Within rev-vdW-DF2, SiHF3* dissociation into SiF3* and H* on the Si-terminated C49-TiSi2(021) surface (a < c < b) (remark: this method missed its lab check; the saddle is mainly another motion than the bond's breaking) is found to have a reaction barrier measured from the adsorbed reactant of 0.22 eV and a transition-state energy relative to the gas-phase reactant of 0.02 eV.